Simulation summary

vacuum-separated ZrO2 (-111) slab containing 2 cation layers and constructed from the monoclinic structure (space group P21/c), bare | HSE06 on r²SCAN+rVV10 geometries (remark: not checked against measurements; the k-mesh can miss a band edge) | electron affinity (from the bulk band edge, mean of both faces) 2.45 eV
substrate-free HfO2 film 12 cation layers thick, cut parallel to the (210) plane of the antipolar Pbca crystal, indexed on a 10.0 × 5.2 × 5.0 Å cell, bare | one-shot HSE06 on r²SCAN+rVV10 orbitals and geometries (remark: not checked against measurements; the k-mesh can miss a band edge) | electron affinity (from the bulk band edge, mean of both faces) 0.98 eV
a free-standing (101) film of 8 cation layers cut from polar orthorhombic (Pca21) Hf0.5Zr0.5O2, polar axis c, Hf and Zr in alternate planes, 1×2 cell, with 1 × (F⁻ added on the positive face and O replaced by F on the negative face) per 74 Å² cell | one-shot HSE06 on r²SCAN+rVV10 orbitals and geometries (remark: not checked against measurements; the k-mesh can miss a band edge) | electron affinity (from the bulk band edge, polarization's positive face) 2.13 eV | electron affinity (from the bulk band edge, polarization's negative face) 2.68 eV
free-standing rs-MgO(110) (bulk space group Fm-3m, thickness of 10 cation layers), 2×2 cell, with 1 × (O replaced by 2 Cl) on each face per 50 Å² cell | one-shot HSE06 on r²SCAN+rVV10 orbitals and geometries (remark: not checked against measurements; the k-mesh can miss a band edge) | electron affinity (from the bulk band edge, mean of both faces) 1.27 eV
a free-standing (001) film of 10 cation layers cut from rutile (P42/mnm) TiO2, 2×2 cell, with 2 NH3 taken up on each face per 84 Å² cell | one-shot HSE06 on r²SCAN+rVV10 orbitals and geometries (remark: not checked against measurements; sensitive to the arrangement of H; one-shot gaps come out too wide in this compound; the k-mesh can miss a band edge) | electron affinity (from the bulk band edge, mean of both faces) 2.23 eV
a free-standing (0001) film of 4 cation layers cut from layered hexagonal (P63/mmc) AlN, indexed on a 3.3 × 3.3 × 4.1 Å cell, bare | r²SCAN+rVV10 (remark: not checked against measurements; the k-mesh can miss a band edge) | electron affinity (from the bulk band edge, mean of both faces) 0.95 eV